| formula | space group | case | method | remark | result |
|---|---|---|---|---|---|
| indium gallium zinc oxide | R3m, no. 160 | Pb on the In site (PbIn), at the chemical-potential limit giving the lowest formation energy, Δμ(Pb) = -1.39 eV, Δμ(In) = -2.98 eV (elemental references) | r2SCAN with HSE06 band edges | not checked against measurements | formation energy at the VBM for charge state +1 -1.43 eV; formation energy at the VBM for charge state -1 3.80 eV |
| cubic strontium titanate | Pm-3m, no. 221 | In on the Sr site (InSr), at the chemical-potential limit giving the lowest formation energy, Δμ(In) = -0.02 eV, Δμ(Sr) = -4.18 eV (elemental references) | r2SCAN with HSE06 band edges | not checked against measurements | formation energy at the VBM for charge state +1 -1.46 eV; formation energy at the VBM for charge state -1 4.32 eV; defect formation energy at mid-gap 0.21 eV |
| zincblende indium phosphide | F-43m, no. 216 | As interstitial (As_i), dopant-favourable growth limit, μ_As − μ_As(elemental) = -0.02 eV | r2SCAN+rVV10 with HSE06 band edges | a lower state may be missing; the guest may have taken a host atom's site; not checked against measurements | formation energy at the VBM for charge state +2 2.11 eV; formation energy at the VBM for charge state +1 2.37 eV; formation energy at the VBM for charge state 0 3.15 eV; defect formation energy at mid-gap 3.08 eV |
| monoclinic zirconia | P21/c, no. 14 | Pd interstitial (Pd_i), dopant-favourable growth limit, μ_Pd − μ_Pd(elemental) = 0 eV | r2SCAN with HSE06 band edges | a lower state may be missing; not checked against measurements | formation energy at the VBM for charge state +2 -2.12 eV; formation energy at the VBM for charge state +1 0.92 eV; formation energy at the VBM for charge state 0 3.90 eV; defect formation energy at mid-gap 3.09 eV |
| zinc-blende AlAs | F-43m | interstitial Si, in the growth that favours it most, with chemical potentials relative to the elements of 0 eV for Si | r2SCAN with HSE06 band edges | a lower state may be missing; not checked against measurements | formation energy at the VBM for charge state +2 1.83 eV; formation energy at the VBM for charge state +1 3.08 eV; formation energy at the VBM for charge state 0 4.42 eV; formation energy at the VBM for charge state -1 6.40 eV; formation energy at the VBM for charge state -2 8.50 eV; defect formation energy at mid-gap 3.92 eV |
| zinc-blende GeSi | F-43m | Ca on Ge's site, with the pure elements as reservoirs | HSE06 | not checked against measurements | formation energy at the VBM for charge state -2 4.20 eV |
| rutile titanium dioxide | P42/mnm, no. 136 | Cr on the Ti site (CrTi), Δμi = 0 for all elements, relative to the elemental phases | HSE06 | a hybrid suits this metal reservoir poorly; not checked against measurements | formation energy at the VBM for charge state -2 8.16 eV |
| yttrium aluminum nitride YAl3N4 | Cm, no. 8 | C on the N site (CN), chemically ordered alloy, host site 2a with 2 Al/2 Y coordination, d_avg = 1.99 Å, in the growth limit that most favors the defect, μ_C = 0 eV and μ_N = -2.67 eV vs. the elements | r2SCAN with HSE06 band edges | the host itself is unstable; the chemical potentials are unsure; an unsure finite-size correction; not checked against measurements | formation energy at the VBM for charge state +3 -2.62 eV |
| β-MoSi2 | P6222 | O on Si's site, in the growth that favours it most, with chemical potentials relative to the elements of -4.29 eV for O and -0.49 eV for Si | r2SCAN with HSE06 band edges + a hydrogenic model with r2SCAN's band mass | an unsure finite-size correction; not checked against measurements | formation energy at the VBM for charge state -1 4.21 eV |
| wurtzite indium nitride | P63mc, no. 186 | C on the In site (CIn), μ_C = 0 eV and μ_In = 0 eV, referenced to the elements | r2SCAN with HSE06 band edges | an unsure finite-size correction; not checked against measurements | formation energy at the VBM for charge state +1 2.56 eV; defect formation energy at mid-gap 2.90 eV |
| LiNbO3-type lithium tantalate | - | Mo on the Li site (MoLi), Δμi = 0 for all elements, relative to the elemental phases | HSE06 | a hybrid suits this metal reservoir poorly; not checked against measurements | formation energy at the VBM for charge state -1 9.06 eV |
| tetragonal magnesium fluoride | - | As on the Mg site (AsMg), at the chemical-potential limit giving the lowest formation energy, Δμ(As) = 0 eV, Δμ(Mg) = -5.46 eV (elemental references) | r2SCAN with HSE06 band edges | an unsure finite-size correction; not checked against measurements | formation energy at the VBM for charge state -3 27.64 eV; formation energy at the VBM for charge state -4 37.27 eV; formation energy at the VBM for charge state -5 47.16 eV |
| calcium fluoride | Fm-3m, no. 225 | W interstitial (W_i), Δμi = 0 for all elements, relative to the elemental phases | HSE06 | a lower state may be missing; a hybrid suits this metal reservoir poorly; not checked against measurements | formation energy at the VBM for charge state 0 11.76 eV |
| wurtzite cadmium sulfide | - | In on the Cd site (InCd), at the chemical-potential limit giving the lowest formation energy, Δμ(In) = 0 eV, Δμ(Cd) = -0.16 eV (elemental references) | r2SCAN+rVV10 with HSE06 band edges | not checked against measurements | formation energy at the VBM for charge state +1 -1.65 eV; defect formation energy at mid-gap -0.54 eV |
| zincblende gallium arsenide | F-43m, no. 216 | Ag interstitial (Ag_i), dopant-favourable growth limit, μ_Ag − μ_Ag(elemental) = 0 eV | r2SCAN with HSE06 band edges | a lower state may be missing; not checked against measurements | formation energy at the VBM for charge state +1 1.47 eV; defect formation energy at mid-gap 2.15 eV |
| CuAu-ordered GaAlAs2 | - | Pt on the Ga site (PtGa), chemically ordered alloy, growth conditions giving the lowest formation energy, Δμ(Pt) = -1.24 eV, Δμ(Ga) = -0.64 eV with respect to elemental Pt and Ga | r2SCAN with HSE06 band edges | not checked against measurements | formation energy at the VBM for charge state +2 2.31 eV; formation energy at the VBM for charge state +1 2.36 eV; formation energy at the VBM for charge state 0 2.80 eV; formation energy at the VBM for charge state -1 3.69 eV; formation energy at the VBM for charge state -2 5.21 eV; formation energy at the VBM for charge state -3 7.44 eV |
| boron carbide | Cm, no. 8 | F on the C site (FC), at the 2a Wyckoff position, CN = 4 (B), d_avg = 1.56 Å, growth conditions most favourable for incorporation, Δμ(F) = -4 eV, Δμ(C) = -0.55 eV, zero = pure element | r2SCAN with HSE06 band edges | an unsure finite-size correction; not checked against measurements | formation energy at the VBM for charge state +3 2.83 eV |
| zincblende indium antimonide | - | As on the In site (AsIn), Δμi = 0 for all elements, relative to the elemental phases | HSE06 | an unsure finite-size correction; not checked against measurements | formation energy at the VBM for charge state 0 1.76 eV |
| B-niobium pentoxide | C2/c, no. 15 | H interstitial (H_i), dopant-favourable growth limit, μ_H − μ_H(elemental) = -0.71 eV | r2SCAN with HSE06 band edges | a lower state may be missing; not checked against measurements | formation energy at the VBM for charge state +1 -2.52 eV; defect formation energy at mid-gap -0.49 eV |
| alpha-quartz germanium dioxide | - | Sn on the Ge site (SnGe), at the chemical-potential limit giving the lowest formation energy, Δμ(Sn) = -0.33 eV, Δμ(Ge) = 0 eV (elemental references) | r2SCAN with HSE06 band edges | not checked against measurements | formation energy at the VBM for charge state +2 1.04 eV; formation energy at the VBM for charge state 0 1.26 eV; defect formation energy at mid-gap 1.26 eV |
| monoclinic hafnium oxide | - | Fe interstitial (Fe_i), dopant-favourable growth limit, μ_Fe − μ_Fe(elemental) = 0 eV | r2SCAN with HSE06 band edges | a lower state may be missing; an unsure finite-size correction; not checked against measurements | formation energy at the VBM for charge state +4 -5.77 eV |
| β-gallium oxide | - | Be on the Ga site (BeGa), 4i site, CN = 4 (O), d_avg = 1.85 Å, optimal growth limit for incorporation, with μ_Be − μ_Be(elemental) = -4.85 eV and μ_Ga − μ_Ga(elemental) = -3.57 eV | r2SCAN with HSE06 band edges + a polaron self-interaction correction | not checked against measurements | formation energy at the VBM for charge state 0 1.93 eV |
| cubic scandium oxide | Ia-3, no. 206 | B on the Sc site (BSc), Wyckoff 24d, CN = 6 (O), d_avg = 2.12 Å, optimal growth conditions for incorporation, μ_B = μ_B(element) + (-0.15 eV), μ_Sc = μ_Sc(element) + (-3.1 eV) | r2SCAN with HSE06 band edges + a polaron self-interaction correction | not checked against measurements | formation energy at the VBM for charge state +1 1.00 eV |
| rhombohedral germanium telluride | - | K on the Ge site (KGe), at the chemical-potential limit giving the lowest formation energy, Δμ(K) = -2.15 eV, Δμ(Ge) = 0 eV (elemental references) | r2SCAN+rVV10 with HSE06 band edges | not checked against measurements | formation energy at the VBM for charge state -1 0.76 eV; defect formation energy at mid-gap 0.40 eV |